(Ca, W)-codoped t-HfO2 (P42/nmc) with dopants on 6.25% and 6.25% of cation sites, respectively (stress-free, Hf28Ca2W2O64 SQS supercell, one configuration) was studied in r2SCAN+rVV10 (remark: the tetragonal cell is distorted, and is tetragonal only on average), where its effective coordination number of Ca equals 7.4, its mean Ca bond length equals 2.350 angstrom, its effective coordination number of Hf equals 6.4, its mean Hf bond length equals 2.126 angstrom, its effective coordination number of W equals 5.1 and its mean W bond length equals 1.875 angstrom.